First-principles data

[PBE+D3(BJ)] 3C-SiC [F-43m], (1 1 0) face, film thickness: 9.2 Å, termination: H: ionization potential = 5.1 eV
[PBE+D3(BJ)] GeSiN2O [Cc], (010) surface, 8.4 Å film: ionization potential = 6.6 eV
[HSE06@PBE] Si3N4, (0001) surface slab, ~7 Å thick, outermost N replaced by As: ionization potential = 5.9 eV
[DFT (LDA)] GeBi2Se2Te2 [R3m], sheet, 1 layer (remark: doubtful): ionization potential = 5.2 eV